Calculated properties

According to rev-vdW-DF2//r2SCAN+rVV10, the reaction Ge2H6(g) → Ge2H5* + H* (dissociative adsorption) at neighbouring atoms of two dimers in one row (bare Si and bare Si) on clean Si(001)-(2×1) surface (2.36 nm² cell) (remark: r2SCAN+rVV10 missed its lab check on barriers) has an activation energy from the adsorbed state of 0.20 eV, an apparent activation energy (TS relative to the separated reactants) of -0.47 eV, an Ea,rev of 1.77 eV and an overall energy barrier (largest rise from any state to a later one) of 0.20 eV.

According to r2SCAN+rVV10, the etch step (*O)SiF3 + CH3F(g) → *OCH3 + SiF4(g) (CH3F breaking the last Si-O back bond; once the site has reacted with 2 HF) on α-cristobalite SiO2(101) with 4.9 F atoms per nm² (1.63 nm² cell) (remark: this method missed its lab check on barriers) has an activation energy from the adsorbed state of 2.81 eV, an energy of the transition state relative to the isolated reactants of 2.36 eV, a barrier for the reverse step, starting from the adsorbed products of 2.84 eV and a largest cumulative energy rise from any state to a later one on the reaction and desorption pathway of 2.81 eV.